compound; space group; method; result
orthorhombic La4FeSb2S10; Pbcm, orthorhombic; r2SCAN shifted to the HSE06 gap; "refractive index at 589 nm (along a) 2.88; refractive index at 589 nm (along b) 2.84; refractive index at 589 nm (along c) 3.32"
orthorhombic UMoC2; Pnma, orthorhombic; r2SCAN meta-GGA; "absorption of a small sphere in water (400 to 700 nm) 12 μm²/μm³; absorption of a small sphere in water (700 to 1350 nm) 4.7 μm²/μm³"
monoclinic potassium tetrafluoropalladate(II) (K2PdF4); C2/m, monoclinic; r2SCAN meta-GGA; "mean Bader charge (K) 0.90 e; mean Bader charge (Pd) 1.06 e; mean Bader charge (F) -0.71 e"
HgO2; C2/m; r2SCAN+rVV10; electron effective mass 0.60 electron masses
tetragonal PdCu4Au5; P4/mmm, tetragonal; r2SCAN meta-GGA; "nearest neighbours (Cu–Au) 2.66 Å; nearest neighbours (Pd–Au) 2.82 Å"
tetragonal YGa5Al; P4/mmm, tetragonal; r2SCAN meta-GGA; "colour CIELAB (L*) 90; colour CIELAB (a*) 0.00; colour CIELAB (b*) 6; colour CIELAB (C*) 6"
Zr2Ru12Si7; P-6; r2SCAN meta-GGA; formation energy -0.58 eV per atom
V2NiPt3; Pmm2; r2SCAN meta-GGA; "states at Fermi level with spin-orbit coupling 0.64 per eV per atom; cohesive energy with spin-orbit coupling 5.40 eV/atom"
cubic NbMnRuGa; F-43m, cubic; r2SCAN meta-GGA; "log moment slope with log volume 0.86; hydrostatic bulk modulus 176 GPa"
rhombohedral Ba3MnThS6; R-3c, rhombohedral; r2SCAN+rVV10; distance to the next valence band of its spin 0.00 eV
tetragonal Mg5PdPt4; P4/mmm, tetragonal; r2SCAN meta-GGA; "plasma frequency 7.06 eV; rms Fermi velocity 12.3 ×10⁵ m/s; resistivity times mean free path 12.5 ×10⁻¹⁶ Ω m²; lowest plasma frequency 6.60 eV; highest plasma frequency 7.90 eV; resistivity times mean free path along best axis 10.3 ×10⁻¹⁶ Ω m²"
triclinic NbPd7Pt4; P-1, triclinic; r2SCAN meta-GGA; volume 15.2 Å³ per atom